[LAK] orthorhombic InYN2 [Cmmm]: calculated E_gap = 1.6 eV